MnPdNiAu [I-4m2], Zn substituting for Ni, 1 in 8
functional: r²SCAN
remark: doubtful
substitution energy: -1.15 eV

In3Ga3PSb5 [Cm, No. 8], Cd_In (next to 1 P and 3 Sb), substitution level 1/9
functional: GGA-PBEsol
substitution energy: 0.35 eV

Pt2Pd4GeSi2 [P1, No. 1], Ni_Pt (3-fold site), substitution level 1/6
functional: GGA-PBEsol
substitution energy: 0.48 eV

RbCu2I3 [Pnma, No. 62], Tl_Rb, substitution level 1/8
functional: PET-MAD-S 1.6+D3(BJ) (machine-learned potential)
substitution energy: 2.12 eV

C14 Laves phase TaCo2, Mn_Ta, substitution level 1/12
functional: r2SCAN+rVV10
substitution energy: -0.36 eV

ilmenite-type calcium metastannate, Y_Ca, substitution level 1/8
functional: r2SCAN+rVV10
substitution energy: 0.18 eV

MgPb3Sn2S6 [P3m1, No. 156], Se_S (site 6 of 6), substitution level 1/18
functional: DFT-LDA
remark: doubtful: it includes the strain energy of another functional's geometry
substitution energy: 1.16 eV

aluminium antimonide [F-43m, No. 216], Cr_Al, substitution level 1/16
functional: PET-OMat-S (machine-learned potential)
substitution energy: 1.79 eV